Calculated properties

At the PET-OMat-S (machine-learned potential) level, cubic Sn<sub>3</sub>CdS<sub>4</sub> (space group Pm-3m) shows a min. optical phonon freq. at Γ (imag. as negative) of -44.72 cm⁻¹.
At the HSE06 level, monoclinic SiGe<sub>2</sub>N<sub>4</sub> (space group P2<sub>1</sub>/m) shows a calculated lowest direct bandgap of 4.576 eV.